Compound	Symmetry	System	Functional	Remark	Result
Mn2 O8 V3	C2/m	at 300 K	r2SCAN+U	-	phonon thermal conductivity 5.6 W/(m K); isotopically pure κ_ph 5.6 W/(m K); lattice thermal conductivity κ_L for 100 nm grains 4.0 W/(m K); phonon thermal diffusivity D_ph 1.9 mm²/s; isochoric heat capacity per unit volume 2.87 MJ/(m³ K); heat-capacity-weighted anharmonic phonon linewidth as a percentage of frequency 3.3
Hg1 Mg3 Te4	P-43m	at 300 K	r2SCAN+rVV10	-	median MFP of heat-carrying phonons 20 nm; median v_g of heat-carrying phonons 1.5 km/s; median τ of heat-carrying phonons 14 ps
21R-silicon carbide	-	negative charge carriers (e⁻)	HSE06 with spin–orbit coupling	-	S at carrier concentration 1e+18 cm⁻³ and T = 600 K -594 μV K⁻¹; S at carrier concentration 1e+19 cm⁻³ and T = 600 K -396 μV K⁻¹; S at carrier concentration 1e+20 cm⁻³ and T = 600 K -199 μV K⁻¹; S at carrier concentration 1e+21 cm⁻³ and T = 600 K -63 μV K⁻¹
Rb2BaMo2O8	R-3m	holes	HSE06 with spin–orbit coupling	The holes are so heavy that they may hop rather than move in bands, which the calculation assumes	maximum PF/τ at 300 K 9.6 ×10¹⁰ W/(m K² s); maximum PF/τ at 600 K 12 ×10¹⁰ W/(m K² s); maximum PF/τ at 900 K 12 ×10¹⁰ W/(m K² s)
Au2 Ba1 S3 Se1 Sn1	P1	-	r2SCAN with spin–orbit coupling	The undoped crystal's own electrons and holes change the coefficient by 10 μV/K or more up to 10¹⁸ per cm³ at 900 K, and the second set's often at heavier doping and lower temperature too. Those values hang on the gap, and on giving electrons and holes the same relaxation time. r2SCAN usually makes a gap too narrow. HSE06 gives these bands a gap of 1.42 eV	electrical conductivity per relaxation time σ/τ of the undoped material at 600 K 0.00026 ×10¹⁸ per Ω m s; electrical conductivity per relaxation time σ/τ of the undoped material at 900 K 0.011 ×10¹⁸ per Ω m s
O5 Se2 Ti2 Y2	I4/mmm	at 300 K	DFT-r2SCAN	-	lattice thermal conductivity along the a axis within a single 100 nm grain 5.9 W/(m K); phonon thermal conductivity in the b direction inside one 100 nm grain 5.9 W/(m K); c-axis κ_ph within one 100 nm crystallite 1.7 W/(m K)
Ba1 O6 Te1 Ti1	P312	-	DFT-r2SCAN	-	average frequency weighted by the Ba partial VDOS 90 cm^-1; average frequency weighted by the Ti partial VDOS 315 cm^-1; average frequency weighted by the Te partial VDOS 246 cm^-1; average frequency weighted by the O partial VDOS 448 cm^-1
B6 Cd1 Hf1 O18 Sr6	R-3	at 300 K	DFT-r2SCAN	-	a-axis phonon thermal conductivity κ_ph 1.4 W/(m K); κ_L along b 1.4 W/(m K); lattice thermal conductivity along the c axis 1.8 W/(m K)